Computed values

[HSE06] Ti3VAl2C2 (P-3m1, #164): near-Fermi-level density of states (DOS, window half-width ≈ 0.4 eV) = 0.290 states/eV per atom
[PBEsol] FeRh2S4 (I4_1/amd, #141): near-Fermi-level density of states (DOS, window half-width ≈ 0.4 eV) = 0.564 states/eV per atom
[BEEF-vdW] Co6AgCu7 (Amm2, #38): near-Fermi-level density of states (DOS, window half-width ≈ 0.4 eV) = 0.788 states/eV per atom, electron spin polarization in an energy window around EF = -58.43 %, maximum atom-resolved spin moment = 1.618 μ_B
[r2SCAN+SOC] HfTa2Rh3Zn6 (Cmm2, #35): near-Fermi-level density of states (DOS, window half-width ≈ 0.4 eV) = 0.450 states/eV per atom, energy relative to the composition-weighted average of TaRhZn2 and HfRhZn2 in their P4mm forms = 8.108 meV/atom
[r2SCAN+SOC] La2Cu3Ga4Ge (P-4m2, #115), neutral missing Cu atom (4-fold site), 40 atoms/cell: near-Fermi-level density of states (DOS, window half-width ≈ 0.4 eV) = 0.380 states/eV per atom
[v2-sregTM] V8W5 (R-3m, #166), neutral missing W atom (15-fold site), 52 atoms/cell: near-Fermi-level density of states (DOS, window half-width ≈ 0.4 eV) = 0.976 states/eV per atom
[BLYP] TiIrP (Pnma, #62), neutral O interstitial, 24 atoms/cell: near-Fermi-level density of states (DOS, window half-width ≈ 0.4 eV) = 0.400 states/eV per atom
[r2SCAN+rVV10] CaMg5La2 (C2/m), neutral La vacancy, 32-atom cell: near-Fermi-level density of states (DOS, window half-width ≈ 0.4 eV) = 0.789 states/eV per atom